* RuGe in R-3m: AM05 formation energy per atom 0.15 eV atom⁻¹
* CaAg5 in F-43m: HSE06 formation energy per atom -0.15 eV atom⁻¹
* PtNi3Al4 in Im-3m: r2SCAN formation energy per atom -0.74 eV atom⁻¹
* Ni3Ag in Pm-3m: PBEsol formation energy per atom 0.22 eV atom⁻¹
* Ca3Fe2O5 in Immm: rVV10 (remark: doubtful: it includes the strain energy of another functional's geometry) formation energy per atom -2.42 eV atom⁻¹
* Mo2O3 in R-3c: HSE06 formation energy per atom -1.67 eV atom⁻¹
* Ge2BiInSe5 in Cm: PET-OMat-S (machine-learned potential) formation energy per atom -0.30 eV atom⁻¹
* Ba5Te3SSe in Cm: HSE06 formation energy per atom -2.13 eV atom⁻¹
* Pb2GeSiO8 in C2/m: SCAN+rVV10 (remark: doubtful: it includes the strain energy of another functional's geometry) formation energy per atom -1.56 eV atom⁻¹
* Ca2Ge2TeSe3 in Pm: PET-MAD-S 1.6 (machine-learned potential) formation energy per atom -1.11 eV atom⁻¹
* SrPdCd4 in F-43m: WC formation energy per atom -0.28 eV atom⁻¹
* SrCa3S4 in P4/mmm: LDA formation energy per atom -2.32 eV atom⁻¹
* Nb4C2SiSn in P-6m2: r2SCAN formation energy per atom -0.57 eV atom⁻¹
* ZrRh2Ni in P4/mmm: r²SCAN+rVV10 formation energy per atom -0.64 eV atom⁻¹
* ScTaO4 in I-4m2: HSE06 formation energy per atom -3.34 eV atom⁻¹
* Hg5Sn3Se8 in R-3m: r²SCAN+rVV10 (remark: doubtful: it includes the strain energy of another functional's geometry) formation energy per atom -0.28 eV atom⁻¹